DFT results

formula; symmetry; theory; W spin magnetic moment ms [Bohr magnetons]
W10O29; P2/m; r2SCAN meta-GGA; 0.00